First-principles data

Compound  System  Theory  Remark  Transition level above valence band of GaAs (+3/+1) [eV]  Transition level below conduction band of GaAs (+3/+1) [eV]  Transition level above valence band of amorphous HfO2 (+3/+1) [eV]  Transition level below conduction band of amorphous HfO2 (+3/+1) [eV]  Transition level above valence band of GaAs (+1/-2) [eV]  Transition level below conduction band of GaAs (+1/-2) [eV]
V_Ga near the HfO2/GaAs(110) interface  depth 7.1 Å in GaAs from interface 2, the lower (110) GaAs face in contact with HfO2, bonded to 4 As  hybrid DFT (HSE06)  one site in one model; the defect moves or rebonds away from this site; this method missed its lab check  0.04  1.21  3.23  2.32  0.42  0.83